Calculated properties

a free-standing (001) slab of tetragonal (P42/nmc) HfO2 with 5 cation layers (3.6 x 3.6 x 5.2 Å reference cell for hkl, uncovered surfaces) was studied in HSE06 on r²SCAN+rVV10 geometries (remark: not checked against measurements; it may have no barrier to the lower form; only metastable; the k-mesh can miss a band edge), where its ionisation energy I (mean of top and bottom faces) equals 8.41 eV, its E_vac − E_CBM averaged over both faces equals 3.05 eV and its theoretical energy gap (counting any surface states) equals 5.36 eV. a slab model of the orthorhombic Pca21 ZrO2 (111) surface (free-standing, 3 cation layers) (polarization along c, 1 OH⁻ adsorbed on the positive surface and 1 H⁺ on the negative surface per 46 Å² cell) was studied in HSE06 on r²SCAN+rVV10 geometries (remark: this method missed its lab check; sensitive to the arrangement of H; the k-mesh can miss a band edge), where its ionisation energy from the bulk band edge (polarisation's positive face) equals 7.63 eV and its depth of the bulk valence band maximum below the vacuum level of the negative polar face equals 7.26 eV.